wolfram (W) (Pm-3n, No. 223), point defect I_i, lowest-energy site, I coordinated by 9 W, host W displaced off-lattice, I referenced to HI with H2 as by-product by PBEsol on rescaled r²SCAN geometries (remark: not checked against measurements; the small cell strains the interstitial, raising its energy) → energy of solution ΔE_sol (ZPE not included) 11.21 eV, ZPE-corrected solution energy (ZPE from r2SCAN) 11.24 eV
zinc-blende aluminium arsenide (F-43m, No. 216), Si_Al–O_As pair, charge 0, C3v symmetry, local vibrational mode: the highest of 8, 2-fold degenerate by DFT (r2SCAN) → wave number within the harmonic approximation 502 cm^-1, vibrational wavenumber in the harmonic approximation using a cell with 64 sites and a single k point 506 cm^-1, harmonic vibrational frequency with ¹⁸O substituted for ¹⁶O at the defect O atom 481 cm^-1
an extra He atom in amorphous Ti42Si8N50, in one cell, at the most stable site, with nearby atoms N 2.40, N 2.48, N 2.53, N 2.60, N 2.65, Ti 2.66, Ti 2.89, Ti 3.03, Ti 3.18, Ti 3.19, Ti 3.20, Ti 3.26 Å away, without zero-point energy by DFT (r2SCAN) (remark: not checked against measurements; a cell of the glass isn't fully settled; a learned potential made the glass) → solution energy at the most stable site per atom, from He gas 0.48 eV
H_i defect in amorphous In-Ga-Zn oxide, cation ratio In:Ga:Zn = 1:3:2, sample #3 (168 atoms), Fermi level at the CBM, relative to ½H2 by HISS (remark: a learned potential made the glass; not checked against measurements; includes a lasting rearrangement of the glass) → lowest formation energy over all sites for a hydroxyl next to two trapped electrons at charge -1 -0.29 eV
amorphous In-Ga oxide (In:Ga = 1:1), O atom (of those within 4 Å) whose 1s level changes most at an O vacancy holding one H (charge -1; with two electrons trapped on metals) by LAK ΔSCF on r²SCAN geometries (remark: not checked against measurements; a learned potential made the glass; some sites may ionize in a larger cell; some sites aren't minima in HSE06; some sites include a lasting rearrangement of the glass; most sites are probably less stable than at charge +1) → site-to-site variation (1σ) in the O 1s core-level shift across 33 sites 0.60 eV
V_O + N near the interface of m-HfO2(001) on amorphous SiO2, 5.9 Å from interface 1, on the monoclinic HfO2 side by DFT (r2SCAN) (remark: one site in one model; the same calculation in HSE06 missed its lab check) → Et − EV (+4/+3, m-HfO2) 0.08 eV, Et − EV (+3/+2, m-HfO2) 0.50 eV, Et − EV (+2/+1, m-HfO2) 0.83 eV, Et − EV (+1/-1, m-HfO2) 1.28 eV
amorphous In-Zn oxide (In:Zn = 1:3), O atom (bonded to 2 In and 2 Zn; to 3 In and 1 Zn without the defect; 3.77 Å from the defect) at interstitial H (charge -1; as a hydroxyl; nearest metals Zn at 2.3 Å, Zn at 2.4 Å, Zn at 2.4 Å, In at 2.7 Å and Zn at 2.8 Å) by HSE06 on r²SCAN geometries (remark: such values missed their lab check; a learned potential made the glass; it may ionize in a larger cell; metals trap two of the electrons, and in HSE06 such forms are almost never as stable as charge +1; includes a lasting rearrangement of the glass) → ¹⁷O quadrupole coupling C_Q (eQV_zz/h) -3.58 MHz
monoclinic hafnium dioxide, Ti_Hf–Sc_Hf pair, charge 0, spin 1/2, about C1 symmetry, nucleus: Ti with 7 O at 1.82 to 2.36 Å, part of the defect, 4.23 Å from the atom with the most spin by DD-PBE0 on HSE06 geometries (remark: not checked against measurements; a lower, rearranged state exists) → nuclear quadrupole coupling constant CQ of ⁴⁷Ti 18.2 MHz